Simulation summary

We ran PET-OMat-S+D3(BJ) (machine-learned potential) on rhombohedral ScCsTe2 (R-3m) and found that its Hill shear modulus is 19.19 GPa, its Young's modulus (Voigt–Reuss–Hill average) is 48.00 GPa, its elastic modulus C11 is 54.76 GPa, its elastic modulus C12 is 15.12 GPa, its elastic modulus C13 is 21.34 GPa and its elastic modulus C33 is 66.03 GPa. We ran PET-OMAD-S+D3(BJ) (machine-learned potential) on monoclinic Ca4Ba2SeTe5 (C2/m) and found that its enthalpy of formation is -1.73 eV per atom. When tetragonal GaInZrTa (P4mm) is calculated with PBEsol, the near-Fermi-level density of states (DOS, window half-width ≈ 0.4 eV) is 0.497 states/eV per atom, the Hill shear modulus is 53.53 GPa, the Young's modulus (Voigt–Reuss–Hill average) is 141.4 GPa, the elastic modulus C11 is 233.2 GPa, the elastic modulus C12 is 70.24 GPa and the elastic modulus C13 is 93.65 GPa. When monoclinic Cd2Zn2SSeTe2 (C2) (SL with (m, n) = (1, 1)) is calculated with PET-MAD-S 1.6+D3(BJ) (machine-learned potential), the enthalpy of formation is -0.68 eV per atom.